{"formula": "rubidium indium pyrophosphate (RbInP2O7)", "sg": "P21/c, #14", "xc": "DFT-r2SCAN", "Rb root mean square displacement (1D RMSD) at 298 K [angstrom]": 0.136, "In root mean square displacement (1D RMSD) at 298 K [angstrom]": 0.078, "P root mean square displacement (1D RMSD) at 298 K [angstrom]": 0.084, "O root mean square displacement (1D RMSD) at 298 K [angstrom]": 0.121}
{"formula": "PbSb2O6-type calcium metaantimonate", "case": "electrons", "xc": "r²SCAN + SOC", "(PF/τ)_max (300 K) [×10¹⁰ W/(m K² s)]": 2.7, "(PF/τ)_max (600 K) [×10¹⁰ W/(m K² s)]": 7.4, "(PF/τ)_max (900 K) [×10¹⁰ W/(m K² s)]": 13}
{"formula": "sulfospurrite (calcium sulfosilicate)", "xc": "DFT-r2SCAN", "square root of the a-axis mean-square displacement of S at 298 K [angstrom]": 0.144, "r.m.s. amplitude of vibration of sulfur parallel to the b axis at 298 K [angstrom]": 0.072, "rms vibrational amplitude of sulfur in the c direction at 298 K [angstrom]": 0.076, "square root of the a-axis mean-square displacement of O at 298 K [angstrom]": 0.130, "r.m.s. amplitude of vibration of oxygen parallel to the b axis at 298 K [angstrom]": 0.100, "rms vibrational amplitude of oxygen in the c direction at 298 K [angstrom]": 0.102}
{"formula": "LiBaZr2F11", "sg": "I4/m, #87", "case": "at 300 kelvin", "xc": "DFT-r2SCAN", "phonon frequency below which 50% of the heat is carried for a grain size of 100 nm [cm-1]": 52, "phonon frequency below which 90% of the heat is carried for a grain size of 100 nm [cm-1]": 208}
{"formula": "ordered Ga0.5Al0.5P", "sg": "R3m, #160", "case": "electrons", "xc": "r²SCAN + SOC", "Seebeck coefficient at 300 K and a carrier concentration of 1e+18 cm⁻³ [μV K⁻¹]": -510, "Seebeck coefficient at 300 K and a carrier concentration of 1e+19 cm⁻³ [μV K⁻¹]": -313, "Seebeck coefficient at 300 K and a carrier concentration of 1e+20 cm⁻³ [μV K⁻¹]": -130, "Seebeck coefficient at 300 K and a carrier concentration of 1e+21 cm⁻³ [μV K⁻¹]": -43}
{"formula": "AgCuHgSnS4", "sg": "I-4", "xc": "DFT-r2SCAN", "percentage change in lattice constant a for a volume change of 1%": 0.30, "percent c-axis strain at 1% volumetric strain": 0.39}
{"formula": "Cd2OS", "sg": "Cmc21, #36", "xc": "DFT-r2SCAN", "total (electronic + ionic) dielectric constant": 13.5}
{"formula": "ordered ZnTe0.25Se0.75", "sg": "R3m, #160", "xc": "r²SCAN and r²SCAN+rVV10", "highest polar longitudinal optical phonon frequency [cm-1]": 246}
{"formula": "barium pyrovanadate (Ba2V2O7)", "sg": "P-1, #2", "case": "at 300 kelvin", "xc": "DFT-r2SCAN", "grain-interior phonon thermal conductivity parallel to a at 100 nm grain size [W m⁻¹ K⁻¹]": 0.95, "κL along b in a single 100 nm grain [W m⁻¹ K⁻¹]": 0.93, "intragranular κ_lat along the c axis (grain size 100 nm) [W m⁻¹ K⁻¹]": 1.1}
{"formula": "CaCuO2", "sg": "Cmmm, #65", "case": "at 600 kelvin", "xc": "DFT-r2SCAN", "lattice component of thermal conductivity (κl) [W m⁻¹ K⁻¹]": 3.5, "isotopically pure lattice thermal conductivity [W m⁻¹ K⁻¹]": 3.5, "lattice contribution to the thermal conductivity with 100 nm grains [W m⁻¹ K⁻¹]": 3.2, "thermal diffusivity due to phonons [mm²/s]": 1.0, "isochoric volumetric heat capacity [MJ/(m³ K)]": 3.36, "anharmonic phonon line width in % of frequency (heat-capacity-weighted average)": 7.5}
{"formula": "ZnSn(BO3)2", "sg": "R-3", "case": "at 300 K", "xc": "DFT-r2SCAN", "third-order anharmonic force in classically sampled thermal configurations as a percent of the harmonic force": 13, "% of heat-carrying phonon scattering from 4ph processes": 6, "coherence contribution to lattice thermal conductivity in percent": 2}
{"formula": "Cu2HfSeS2", "sg": "C2/m, #12", "case": "electrons", "xc": "r²SCAN + SOC", "remark": "The undoped crystal's own electrons and holes change the coefficient by 10 μV/K or more up to 10¹⁸ per cm³ at 900 K, and the second set's often at heavier doping and lower temperature too. Those values hang on the gap, and on giving electrons and holes the same relaxation time. r2SCAN usually makes a gap too narrow. HSE06 gives these bands a gap of 1.48 eV", "Seebeck coefficient at 600 K and a carrier concentration of 1e+18 cm⁻³ [μV K⁻¹]": -603, "Seebeck coefficient at 600 K and a carrier concentration of 1e+19 cm⁻³ [μV K⁻¹]": -406, "Seebeck coefficient at 600 K and a carrier concentration of 1e+20 cm⁻³ [μV K⁻¹]": -216, "Seebeck coefficient at 600 K and a carrier concentration of 1e+21 cm⁻³ [μV K⁻¹]": -45}
{"formula": "ordered WSe1.5S0.5", "sg": "P-6m2, #187", "case": "holes", "xc": "r²SCAN + SOC", "remark": "The undoped crystal's own electrons and holes change the coefficient by 10 μV/K or more up to 10¹⁸ per cm³ at 600 K and up to 10¹⁹ at 900 K, and the second set's often at heavier doping and lower temperature too. Those values, of which some even have their sign reversed, hang on the gap, and on giving electrons and holes the same relaxation time. r2SCAN usually makes a gap too narrow. HSE06 gives these bands a gap of 0.77 eV", "Seebeck coefficient at 300 K and a carrier concentration of 1e+18 cm⁻³ [μV K⁻¹]": 538, "Seebeck coefficient at 300 K and a carrier concentration of 1e+19 cm⁻³ [μV K⁻¹]": 341, "Seebeck coefficient at 300 K and a carrier concentration of 1e+20 cm⁻³ [μV K⁻¹]": 156, "Seebeck coefficient at 300 K and a carrier concentration of 1e+21 cm⁻³ [μV K⁻¹]": 30}
{"formula": "LaMg2Pd", "sg": "Cmcm, #63", "xc": "DFT-r2SCAN", "Tc (μ* = 0.10) [K]": 0.45, "Tc (μ* = 0.16) [K]": 0.00}
{"formula": "CaZnSi2N4", "sg": "I-4", "case": "at 600 K", "xc": "DFT-r2SCAN", "third-order anharmonic force in classically sampled thermal configurations as a percent of the harmonic force": 17, "% of heat-carrying phonon scattering from 4ph processes": 12, "coherence contribution to lattice thermal conductivity in percent": 13}
{"formula": "BaSeF6", "sg": "R-3m, #166", "case": "electrons", "xc": "HSE06 + SOC", "(PF/τ)_max (300 K) [×10¹⁰ W/(m K² s)]": 21, "(PF/τ)_max (600 K) [×10¹⁰ W/(m K² s)]": 35, "(PF/τ)_max (900 K) [×10¹⁰ W/(m K² s)]": 39}
{"formula": "Ag2VO2(AsO4)", "sg": "P-1, #2", "xc": "DFT-r2SCAN", "electron polaron coupling constant α": 6.10, "average longitudinal optical (LO) phonon energy [meV]": 34}
{"formula": "La3Ga5SiO14", "sg": "P3", "xc": "DFT-r2SCAN", "remark": "signs depend on the cell's orientation", "electronic contribution to the Pockels coefficient r13 [pm/V]": 0.13, "electronic contribution to the Pockels coefficient r33 [pm/V]": -0.34, "electronic contribution to the Pockels coefficient r11 [pm/V]": 0.59, "electronic contribution to the Pockels coefficient r41 [pm/V]": 0.00, "electronic contribution to the Pockels coefficient r22 [pm/V]": 0.17, "electronic contribution to the Pockels coefficient r51 [pm/V]": 0.12}
{"formula": "erbium oxysulfide (Er2O2S)", "sg": "P-3m1, #164", "case": "holes", "xc": "DFT-HSE06", "Seebeck coefficient at 600 K and a carrier concentration of 1e+18 cm⁻³ [μV K⁻¹]": 687, "Seebeck coefficient at 600 K and a carrier concentration of 1e+19 cm⁻³ [μV K⁻¹]": 488, "Seebeck coefficient at 600 K and a carrier concentration of 1e+20 cm⁻³ [μV K⁻¹]": 291, "Seebeck coefficient at 600 K and a carrier concentration of 1e+21 cm⁻³ [μV K⁻¹]": 104}
{"formula": "LiCa3RuO6", "sg": "R-3c", "case": "at 300 K", "xc": "DFT-r2SCAN", "lattice thermal conductivity along the a axis [W m⁻¹ K⁻¹]": 3.0, "κph ∥ b [W m⁻¹ K⁻¹]": 3.0, "c-axis lattice thermal conductivity [W m⁻¹ K⁻¹]": 3.9}
{"formula": "Ba2AgF8", "sg": "Immm, #71", "xc": "DFT-r2SCAN", "frequency-pressure slope of the highest phonon mode [cm-1/GPa]": 2.7, "−d ln ω_max/d ln V": 0.22, "lowest Grüneisen parameter among modes from 50 cm-1 upward": -0.79, "K0 [GPa]": 47}
{"formula": "PrBS3", "sg": "Pna21", "xc": "DFT-r2SCAN", "average longitudinal optical (LO) phonon energy [meV]": 30}
{"formula": "Cu2MgSn3S8", "sg": "R-3m, #166", "xc": "DFT-r2SCAN", "rms vibrational amplitude of copper in the c direction at 298 K [angstrom]": 0.194, "r.m.s. amplitude of thermal vibration of Cu transverse to the c-axis at T = 298 K [angstrom]": 0.102, "rms vibrational amplitude of magnesium in the c direction at 298 K [angstrom]": 0.089, "r.m.s. amplitude of thermal vibration of Mg transverse to the c-axis at T = 298 K [angstrom]": 0.105, "rms vibrational amplitude of tin in the c direction at 298 K [angstrom]": 0.097, "r.m.s. amplitude of thermal vibration of Sn transverse to the c-axis at T = 298 K [angstrom]": 0.083}
{"formula": "CaMn3O(PO4)3", "sg": "P21/m, #11", "xc": "r²SCAN+U", "frequency of the highest phonon mode [cm-1]": 1216, "highest Γ-point LO phonon wavenumber [cm-1]": 1210, "first moment of the normalized phonon density of states [cm-1]": 472, "Debye temperature from the mean phonon frequency [K]": 906, "widest gap in the phonon density of states [cm-1]": 235, "zero-point energy [meV/atom]": 87.9}